Simulation summary

According to r²SCAN ΔSCF on r²SCAN+rVV10 geometries, a C atom (in CH3; bonded to 3 H, and to Al of the surface) of the adsorbed product of the step OMe* → O* + CH3* (earlier: OMe is adsorbed alone) on bare Al(111) slab (coverage 0.91 per nm²) (remark: not checked against measurements; the product may have lower forms) has a core-level C 1s binding-energy shift (relative to C bonded to 3 H and O in gaseous MeOH, after adding the adsorbate-free surface's work function) of -5.11 eV, an initial-state part of the C 1s shift (relative to C bonded to 3 H and O in gaseous MeOH, after adding the adsorbate-free surface's work function) of -2.06 eV and a final-state (screening) part of the C 1s shift (relative to C bonded to 3 H and O in gaseous MeOH, after adding the adsorbate-free surface's work function) of -3.05 eV.
At the PBEsol ΔSCF on r²SCAN+rVV10 geometries level, a C atom (in C14H20HfO; bonded to H and 2 C, and to 2 Mo of the surface; one of 3 alike) of reacted Hf(MeCp)2Me(OMe) (rearranged) on bare Mo(110) slab (coverage 0.65 per nm²) (remark: not checked against measurements; other products may be lower) shows a core-level C 1s binding-energy shift (relative to C bonded to H, 2 C and Hf in gaseous Hf(MeCp)2Me(OMe), a weighted mean over 8 such atoms, after adding the adsorbate-free surface's work function) of -0.90 eV.